Simulation summary

1. gas-phase dissociation InF3(NCMe) → InF2(NCMe) + F, NCMe: acetonitrile: CCSD(T)//ωB97X-D3(BJ) (remark: not checked against measurements) bond dissociation energy at 0 K 4.89 eV
2. gas-phase dissociation Ti(OMe)4(OMe2) → Ti(OMe)4 + Me2O: PBE0-D3(BJ)//ωB97X-D3(BJ) (remark: not checked against measurements) bond dissociation energy at 0 K 0.29 eV
3. gas-phase dissociation Hf(OMe)4(thf) → Hf(OMe)4 + THF, thf: tetrahydrofuran: B2GP-PLYP-D3(BJ)//ωB97X-D3(BJ) (remark: not checked against measurements) bond dissociation energy at 0 K 0.61 eV
4. gas-phase dissociation Mg(EtCp)(NH2) → Mg(EtCp) + NH2: PBE0-D3(BJ)//ωB97X-D3(BJ) (remark: not checked against measurements) bond dissociation energy at 0 K 3.40 eV
5. gas-phase dissociation ZrH(vinyl)3 → Zr(vinyl)3 + H: CCSD(T)//ωB97X-D3(BJ) (remark: not checked against measurements) bond dissociation energy at 0 K 3.01 eV
6. gas-phase dissociation AsH(OiPr)2 → AsH(OiPr) + OiPr: B2GP-PLYP-D3(BJ)//ωB97X-D3(BJ) (remark: not checked against measurements) bond dissociation energy at 0 K 3.20 eV
7. gas-phase dissociation MnCp(CO)2(OH2) → Mn(CO)2(OH2) + Cp: B2GP-PLYP-D3(BJ)//ωB97X-D3(BJ) (remark: not checked against measurements; the double hybrid and the other functionals disagree) bond dissociation energy at 0 K 5.26 eV
8. gas-phase dissociation V(NtBu)Cl3 → V(NtBu)Cl2 + Cl: ωB97M-V//ωB97X-D3(BJ) (remark: not checked against measurements; the double hybrid and the other functionals disagree) bond dissociation energy at 0 K 3.27 eV
9. gas-phase dissociation AcOtBu → OtBu + CH3CO, parent molecule: tert-butyl acetate: CCSD(T)//ωB97X-D3(BJ) (remark: not checked against measurements) bond dissociation energy at 0 K 4.24 eV
10. gas-phase dissociation PdCl2(cod) → PdCl2 + cod, cod: 1,5-cyclooctadiene: ωB97M-V//ωB97X-D3(BJ) (remark: not checked against measurements) bond dissociation energy at 0 K 2.66 eV
11. gas-phase dissociation CoCp(CO)(SMe2) → CoCp(CO) + Me2S: PBE0-D3(BJ)//ωB97X-D3(BJ) (remark: not checked against measurements; a ground state's spin is unsure) bond dissociation energy at 0 K 0.65 eV
12. gas-phase dissociation ScCl3(SMe2) → ScCl3 + Me2S: CCSD(T)//ωB97X-D3(BJ) (remark: not checked against measurements) bond dissociation energy at 0 K 1.42 eV
13. gas-phase dissociation ZrPh(OMe)3 → Zr(OMe)3 + Ph: B2GP-PLYP-D3(BJ)//ωB97X-D3(BJ) (remark: not checked against measurements) bond dissociation energy at 0 K 3.63 eV
14. gas-phase dissociation SbCl3(PMe3) → SbCl3 + PMe3: r2SCAN-D4//ωB97X-D3(BJ) (remark: not checked against measurements) bond dissociation energy at 0 K 0.75 eV
15. gas-phase dissociation Ru(vtms)(CO)4 → Ru(CO)4 + SiMe3(vinyl), vtms: vinyltrimethylsilane: PBE0-D3(BJ)//ωB97X-D3(BJ) (remark: not checked against measurements) bond dissociation energy at 0 K 1.28 eV
16. reaction Pd(O2CH)2(g) → Pd(O2CH)(g) + O2CH(g): CCSD(T)//ωB97X-D3(BJ) (remark: not checked against measurements) bond dissociation energy at 0 K 3.66 eV
17. gas-phase dissociation MgCpCl → MgCl + Cp: ωB97M-V//ωB97X-D3(BJ) (remark: not checked against measurements) bond dissociation energy at 0 K 3.64 eV
18. gas-phase dissociation InMe3(NHMe2) → InMe3 + HNMe2: CCSD(T)//ωB97X-D3(BJ) (remark: not checked against measurements) bond dissociation energy at 0 K 0.86 eV
19. reaction Cr(CO)5(N2)(g) → Cr(CO)5(g) + N2(g): r2SCAN-D4//ωB97X-D3(BJ) (remark: not checked against measurements) bond dissociation energy at 0 K 1.02 eV
20. gas-phase dissociation PdCp(OH) → PdCp + OH: CCSD(T)//ωB97X-D3(BJ) (remark: not checked against measurements; a ground state's spin is unsure; a structure keeps a stray imaginary mode) bond dissociation energy at 0 K 2.78 eV
21. gas-phase dissociation CoCp(CO)(py) → CoCp(py) + CO, py: pyridine: PBE0-D3(BJ)//ωB97X-D3(BJ) (remark: not checked against measurements; a ground state's spin is unsure) bond dissociation energy at 0 K 1.22 eV
22. gas-phase dissociation Sn(OH)(iPr-amd) → Sn(iPr-amd) + OH, iPr-amd: N,N'-diisopropylacetamidinato: ωB97M-V//ωB97X-D3(BJ) (remark: not checked against measurements) bond dissociation energy at 0 K 3.94 eV
23. the gas-phase dissociation La(SiMe3)Cl2 → LaCl2 + SiMe3: CCSD(T)//ωB97X-D3(BJ) (remark: not checked against measurements) bond dissociation energy at 0 K 2.38 eV
24. gas-phase dissociation BH(tBu)2 → B(tBu)2 + H: B2GP-PLYP-D3(BJ)//ωB97X-D3(BJ) (remark: not checked against measurements) bond dissociation energy at 0 K 4.31 eV